Computed values

r2SCAN predicts that the (130) SrLaGa<sub>3</sub> surface in Cmcm (Sr-terminated, with La beneath) has an E<sub>vac</sub> − E<sub>F</sub> of 2.32 eV.

r2SCAN with HSE06 band edges gives a P dopant on a Si site (P<sub>Si</sub>) in wurtzite-kesterite Ag<sub>2</sub>ZnSiS<sub>4</sub> (remark: further charges may be stable) a ZPL energy for hole capture by the -1 charge state of 2.14 eV, a d<sub>FC</sub> (hole capture, initial charge state -1) of 0.60 eV, a mean phonon energy ħω for hole capture at q = -1 of 30 meV, a Huang–Rhys factor (lower bound) for hole capture in the -1 charge state of 19.9, a classical nonradiative hole-trapping barrier (defect charge -1 before capture) of 1.00 eV and a vertical emission energy for radiative hole capture by the -1 state of 1.55 eV.

r2SCAN gives the (101) Nb<sub>3</sub>P surface in I-4 (terminated by 2 Nb, with NbP beneath) an E<sub>vac</sub> − E<sub>F</sub> of 3.88 eV.

r2SCAN with HSE06 band edges predicts that a vanadium dopant on a Zn site in Y<sub>2</sub>ZnS<sub>4</sub> in Pnma (growth conditions most conducive to defect formation) (remark: further charges may be stable) has a formation energy with the Fermi level at midgap of 0.65 eV.

r2SCAN+rVV10 gives SnO in Pca2<sub>1</sub> an electron affinity of the monolayer of 2.62 eV, a layer thickness d (between outermost atomic centres) of 2.58 Å, an interlayer spacing in the crystal of 5.62 Å and a d<sub>min</sub> (interlayer, atom to atom) of 3.90 Å.

HSE06 predicts that the (31-2) Ag<sub>3</sub>VO<sub>4</sub> surface in C2/c (O-terminated, with 2 O beneath, from the bulk band edges) has an EA of 4.09 eV.

HSE06 gives the (114) alpha-HgI<sub>2</sub> surface in P4<sub>2</sub>/nmc (I-terminated, with Hg beneath, from the bulk band edges) an ionization potential of 6.86 eV.

r2SCAN with HSE06 band edges gives a Ta dopant on a U site (Ta<sub>U</sub>) in UO<sub>2</sub>Cl<sub>2</sub> in Pnma (host decomposition products as atomic reservoirs) (remark: further charges may be stable) a charge-state +1 formation energy (E<sub>F</sub> at the VB maximum) of 1.79 eV, a charge-state 0 formation energy (E<sub>F</sub> at the VB maximum) of 3.64 eV and a charge-state -1 formation energy (E<sub>F</sub> at the VB maximum) of 5.35 eV.